Compound & Symmetry & System & Functional & Calculated band-gap energy [eV] \\
\hline
Co$_2$BC$_3$ & Fmmm & - & SCAN+rVV10 & 0.0 \\
Sr$_3$In$_2$O$_4$Te$_2$ & R$\bar{3}$m & at 1.5 GPa & HSE12 & 0.0 \\
NpCuAsO & P4/nmm & - & rMS-RPBEl & 0.0 \\
Co2IrNi & P4/mmm & - & LDA & 0.0 \\